Simulation summary

## bare Mo(110) vs. AlN(0001) with θ(NH2) = 0.75 and θ(NH3) = 0.25 per top Al atom, initial uptake of MoO2Cl2 after the inhibitor bis(dimethylamino)dimethylsilane (100 Pa; a full layer wherever it stays), under 10 Pa of precursor
transition-state theory on rev-vdW-DF2//r2SCAN+rVV10 (no better than guessing on published processes) results
remark: this method missed its lab check on sticking probabilities; first steps on ideal surfaces, not a film's selectivity; the limits are for a further step that takes 1 s or no time; this approach missed its lab check on selectivity; uptake on AlN is rough; uptake on Mo(110) is rough
minimum log10 ratio of the uptake rate on Mo(110) to that on AlN at 250 °C: 3.9
minimum log10 ratio of the uptake rate on Mo(110) to that on AlN at 400 °C: 4.3
minimum log10 ratio of the uptake rate on Mo(110) to that on AlN at 550 °C: 4.3
upper bound on log10 of the uptake-rate ratio, Mo(110) to AlN, at 250 °C: 7.1
upper bound on log10 of the uptake-rate ratio, Mo(110) to AlN, at 400 °C: 6.8
upper bound on log10 of the uptake-rate ratio, Mo(110) to AlN, at 550 °C: 6.3